Computed values

r2SCAN gives SrHg2InBi (space group C2/m) (+1% biaxial strain in the (010) plane) a computed band gap of 0.00 eV.

SCAN+rVV10 gives Ca2LaInS4 (space group P2/m) (remark: doubtful: the gap is so narrow that the bands may be crossed or inverted) a computed band gap of 0.06 eV.